Simulation summary

HSE06 predicts that Bi₂Sb₂Te₃Se₃ (space group R3m, no. 160) has a theoretical smallest direct band-gap energy Eg,dir of 0.54 eV. r2SCAN gives Ti₃AuN (space group Cmcm, no. 63) a mass density of 8.35 g/cm^3, an E_coh per atom of 5.55 eV atom⁻¹ and a N(EF) of 0.701 per eV per atom. r2SCAN, for the best-conducting or the mean polarisation predicts that Ti₄NbCo₅ (space group P4/mmm, no. 123) (remark: above a zero of ε1 at 1.09 eV that is too damped to count) has a lowest plasmon energy for the electric field along the most conductive direction or averaged over directions of 15.99 eV. r2SCAN predicts that Al₂VO₅ (space group Pnnm, no. 58) has an average volume per atom of 11.5 Å3/atom.